Calculated properties

SrCu2O2 (space group I4_1/amd, #141) (+1% strain applied along the [001] axis) was studied in r²SCAN, where its strain energy equals 0.632 meV/atom and its σ (uniaxial, tension positive) equals 1.363 GPa.

Within PBEsol+U, Mg2Zn2STe3 (space group Pmm2) (+3% uniaxial strain along [100]) is found to have a strain energy of 3.630 meV/atom and a σ (uniaxial, tension positive) of 1.436 GPa.